Computed values

Ca₂Lu₃Bi₃ (P6₃/mcm); r2SCAN meta-GGA; total magnetic moment per atom 0.00 μB per atom